Computed values

formula & system & method & result \\
\hline
gaseous PdMe2 & name: dimethylpalladium & ωB97M-V//ωB97X-D3(BJ) & Pd 4d component of the MO emptied upon vertical ionization 48 %; C 2p component of the MO emptied upon vertical ionization 43 %; Pd 5s component of the MO emptied upon vertical ionization 4 %; root-mean-square (RMS) radius of the orbital from which the electron is removed in vertical ionization 1.5 angstrom \\
gaseous Pd(CO)2 & name: dicarbonylpalladium & ωB97M-V//ωB97X-D3(BJ) & Pd 4d component of the MO emptied upon vertical ionization 64 %; Pd 5s component of the MO emptied upon vertical ionization 12 %; C 2p component of the MO emptied upon vertical ionization 9 %; C 2s component of the MO emptied upon vertical ionization 8 %; fraction of the vertically ionized orbital outside the occupied free-atom shells 6 %; root-mean-square (RMS) radius of the orbital from which the electron is removed in vertical ionization 1.4 angstrom \\